- MgCo2Sn2 (Pmmn): HSE06 theoretical energy band gap 0.00 eV
- Sr2Ag2TeSF2 (P4mm): HSE06 theoretical energy band gap 1.90 eV
- NaRhF6 (C2/m): HSE06 theoretical energy band gap 1.89 eV
- C16H28N2O10PtS4 (P-1): HSE06 theoretical energy band gap 2.13 eV
- CsNiCoCl6 (P312): HSE06 theoretical energy band gap 3.25 eV
- MgAg7Ga2Sn2 (Cmmm): r2SCAN theoretical energy band gap 0.00 eV
- RbAcGeSe4 (P2_1/m): r2SCAN+rVV10 theoretical energy band gap 1.92 eV
- Fr2MnF5 (P4/mmm): HSE06 theoretical energy band gap 4.11 eV